trigonal Ba3TaNbCrO9 (space group No. 156)
functional: r²SCAN
remark: doubtful: the cell and its end members may not have kept one structure
excess enthalpy over a mechanical mixture of P-3m1 Ba3Ta2CrO9 and P-3m1 Ba3Nb2CrO9: -4.279 meV/atom